DFT results

crystal & space group & system & method & maximum phonon energy [meV] \\
\hline
B4 Ho1 V1 & Pbam & - & GGA-PBEsol & 110 \\
eta-AuSn4 & Ccce & - & PBEsol + spin-orbit coupling & 18 \\
L12 MgAg$_3$ & - & - & r²SCAN & 27 \\
FeSi-type ZrSb & - & - & PBEsol + spin-orbit coupling & 27 \\
Ge2 Ni3 & Pmma & - & r²SCAN & 44 \\
Al1 Pt1 Zr1 & P$\bar{6}$2c & - & r²SCAN & 40 \\
IrTe2 & P-3m1 & - & PBEsol + spin-orbit coupling & 22 \\
TiIrPtZn & I-4m2 & - & r²SCAN & 39 \\
half-Heusler MgPdSb & - & - & r²SCAN & 29 \\
Ru1 Sn2 & I4/mcm & - & PBEsol + spin-orbit coupling & 29 \\
Er2 Ge2 Mg1 & P4/mbm & - & r²SCAN & 32 \\
B13C2 & R-3m & - & r²SCAN & 200 \\
Ga4 Mg1 Yb1 & P$\bar{6}$m2 & - & PBEsol + spin-orbit coupling & 30 \\
Rh3 Ti4 V1 & I4/mmm & - & r²SCAN & 42 \\
Ba1 Pt1 Si1 & P2$_1$3 & - & r²SCAN & 45 \\
CsCl-type YbZn & - & - & r²SCAN & 17 \\
ordered Ga$_{0.5}$Al$_{0.5}$Sb & P$\bar{4}$m2 & hole-type charge carriers & PBEsol on HSE06 bands + spin-orbit coupling & 41 \\
Ge1 La1 Pt1 & I4$_1$md & - & PBEsol + spin-orbit coupling & 30 \\
Ni1 Pd1 Si1 & P$\bar{6}$2m & - & r²SCAN & 52 \\
Hf$_2$S (dihafnium sulfide) & P$\bar{3}$m1 & - & r²SCAN & 43 \\
Cu1 In1 Y1 & P$\bar{6}$2m & - & r²SCAN & 24 \\
Au2 Sc1 & I4/mmm & - & r²SCAN & 33 \\
ThCr2Si2-type BaRu$_2$As$_2$ & I4/mmm & - & r²SCAN & 35 \\
TiAl3-type Pd$_3$In & I4/mmm & - & r²SCAN & 25 \\
Ga2 Ti1 & I4$_1$/amd & - & r²SCAN & 37 \\
N1 Ti3 & R$\bar{3}$c & - & r²SCAN & 73 \\
Pt5 Si1 Tl1 & P4/mmm & - & r²SCAN & 46 \\
Ca2 Cd1 Pt2 & Immm & - & r²SCAN & 29 \\
As1 Sc5 Se4 & Immm & - & r²SCAN & 32 \\
B2 Ta1 Ti1 & Amm2 & - & PBEsol + spin-orbit coupling & 90 \\
Li1 Nb2 O5 & Cmcm & - & r²SCAN & 98 \\
Ga1 Ni1 Pr1 & Pnma & - & r²SCAN & 26 \\